Simulation summary

- NCCN(ads) on Ru(10-15): rev-vdW-DF2 nearest-neighbour N_ads–Ru_surf distance 2.00 angstrom, nearest-neighbour C_ads–Ru_surf distance 2.10 angstrom, r_max(N–C), adsorbate-internal bonds 1.39 angstrom, d(C–C) in the adsorbate 1.50 angstrom